compound & system & functional & remark & average bond length for the stretching mode [angstrom] \\
\hline
amorphous SiO$_2$ with 4.1 OH/nm² & band of the O-C stretch of CH2 bonded to C and O (mixed with the C-C stretch of CH3 bonded to C; one mode per cell) at the reacting site after the step O-H* + SiMe3(OEt) → O-SiMe2(OEt)* + CH4, 1.5 nm² per periodic cell & rev-vdW-DF2 & one small patch, and a learned potential made the glass; the product may have lower forms & 1.455 \\